First-principles data

We ran RPBE on C11b WSi2 (112)[1-10] symmetric tilt grain boundary containing interstitial F (A = 0.82 nm² per solute) (remark: not checked against measurements; on the faces it's nearly two separate defects) and found that its free-surface minus interface segregation energy per solute atom (Rice-Wang, negative = embrittling), with the solute at its as-cleaved surface site is -3.34 eV.